Calculated properties

crystal	symmetry	theory	ε1 at 633 nm	ε2 at 633 nm
CaIn7	Fm-3m	r2SCAN	-35	14
La2Ru5B4	Fmmm	r2SCAN	4.1	14
Cu2Au6Ge	C2/m	r2SCAN	-13	11
Ba2Pd3Ga	Cmcm	r2SCAN	2.3	15